First-principles data

Formula & Space group & Case & Functional & Result \\
\hline
(0001)-oriented hexagonal YMgZn surface & P-62m & Mg3Zn2 termination above Y3Zn & r2SCAN & E_vac − E_F 3.64 eV \\
monoclinic GeNb2Te4 & P21/c & Te vacancy (V_Te), 4e site at (0.37, 0.74, 0.12), most favorable growth conditions for the defect & r2SCAN+rVV10 with HSE06 band edges & midgap formation energy 1.94 eV \\